Calculated properties

formula, symmetry, theory, CIELAB chroma, perceptual lightness L*, a*, colour coordinate b*, lowest principal plasma energy [eV], second-highest principal plasma energy divided by the highest
TiCuIn, "P6₃/mmc, hexagonal", r2SCAN, 8, 75, -2, 8, 2.22, 0.57